Simulation summary

tetragonal CaPdZnGe2 (space group #119) by DFT-r2SCAN → Vzz(Ca) 0.36 ×10²¹ V/m², EFG asymmetry parameter η at the Ca site 0.00, magnitude of e²qQ/h at the Ca site 0.355 MHz, highest pure quadrupole resonance frequency of calcium 0.076 MHz, Vzz(Zn) -0.74 ×10²¹ V/m², EFG asymmetry parameter η at the Zn site 0.00
rhombohedral YSc3Au4 (space group #166) by DFT-r2SCAN → Vzz(Y) -2.45 ×10²¹ V/m², EFG asymmetry parameter η at the Y site 0.00
rhombohedral YMg2Pd4Sn (space group #166) by DFT-r2SCAN → Vzz(Y) 3.41 ×10²¹ V/m², EFG asymmetry parameter η at the Y site 0.00, Vzz(Mg) -0.18 ×10²¹ V/m², EFG asymmetry parameter η at the Mg site 0.00, magnitude of e²qQ/h at the Mg site 0.862 MHz, highest pure quadrupole resonance frequency of magnesium 0.259 MHz
monoclinic KHgSbSe3 (space group #11) by r2SCAN+rVV10 → Vzz(K) 0.46 ×10²¹ V/m², EFG asymmetry parameter η at the K site 0.02, magnitude of e²qQ/h at the K site 0.670 MHz, highest pure quadrupole resonance frequency of potassium 0.335 MHz, Vzz(Sb) -16.8 ×10²¹ V/m², EFG asymmetry parameter η at the Sb site 0.01
triclinic C21H16NOP (space group #2) by r2SCAN+rVV10 → Vzz(N) -4.91 ×10²¹ V/m², EFG asymmetry parameter η at the N site 0.63, magnitude of e²qQ/h at the N site 2.43 MHz, highest pure quadrupole resonance frequency of nitrogen 2.20 MHz
tetragonal Mg3HfZn4 (space group #139) by DFT-r2SCAN → Vzz(Hf) -10.9 ×10²¹ V/m², EFG asymmetry parameter η at the Hf site 0.00, magnitude of e²qQ/h at the Hf site 888 MHz, highest pure quadrupole resonance frequency of hafnium 190 MHz, Vzz(Zn) -2.78 ×10²¹ V/m², EFG asymmetry parameter η at the Zn site 0.76
orthorhombic scandium monoselenide (ScSe) (space group #63) by r2SCAN+rVV10 → Vzz(Sc) 2.44 ×10²¹ V/m², EFG asymmetry parameter η at the Sc site 0.02, magnitude of e²qQ/h at the Sc site 13.0 MHz, highest pure quadrupole resonance frequency of scandium 2.78 MHz, Vzz(Se) 4.48 ×10²¹ V/m², EFG asymmetry parameter η at the Se site 0.27
trigonal Sc2NiPt3Ga2 (space group #156) by DFT-r2SCAN → Vzz(Ni) -5.71 ×10²¹ V/m², EFG asymmetry parameter η at the Ni site 0.00, magnitude of e²qQ/h at the Ni site 22.4 MHz, highest pure quadrupole resonance frequency of nickel 11.2 MHz